When the transition state for diffusion of H into the Al-terminated Al3Ta(110) surface (1.4 H atoms/nm², between its most stable site up to 2.15 Å deep and that 2.15 to 5 Å deep) is calculated with rev-vdW-DF2, the H vib. freq. (fixed host, lower of 2 modes ⊥ to path) is 1304 1/cm and the higher of the two H vibrational frequencies perpendicular to the path (host atoms fixed) is 1483 1/cm.